Simulation summary

When a C atom (in C3H8HfN; bonded to 3 H and N) of the adsorbed product of the step O-H* + (O)2Hf(NEtMe)2* → (O)3Hf(NEtMe)* + HNEtMe (earlier: Hf(NEtMe)4 binds at O-H and loses NEtMe as HNEtMe, then the grafted group loses NEtMe as HNEtMe to another O-H) on hydroxyl-covered (0001) face of alpha-Al₂O₃ bearing 15.3 bridged OH groups per square nanometre (surface coverage 0.73 nm⁻²) is calculated with PBEsol ΔSCF on r²SCAN+rVV10 geometries (remark: not checked against measurements; the product may have lower forms), the EB(C 1s) − EB(C 1s of C bonded to 3 H and one N in gaseous TEMAH) is -0.97 eV.